With r2SCAN, we obtain for Zr4AuSnC2 in P-6m2, no. 187 a plasma frequency ω_p of 3.61 eV, an rms band velocity at the Fermi level of 3.84 ×10⁵ m/s, a ρλ of 17.1 ×10⁻¹⁶ Ω m², a lowest free-carrier plasma energy of 2.42 eV, a largest principal value of ω_p of 4.07 eV and a ρ_0λ along the best axis of 14.1 ×10⁻¹⁶ Ω m².